Task: estimate the HSE06 on r2SCAN geometries result for ZnSe (F-43m) with Br on 3.12% of the Se sites (6.9×10²⁰ cm⁻³) (periodic array of neutral dopants, at the undoped r2SCAN lattice, no spin-orbit coupling) (remark: this method missed its lab check; the sampled k-points may miss some valleys).
Answer: rise of the absorption edge (undoped host with as many electrons in jellium) 1.273 eV, optical effective mass (undoped host with as many electrons in jellium) 0.364 m_e and unscreened plasma energy (undoped host with as many electrons in jellium) 1.61 eV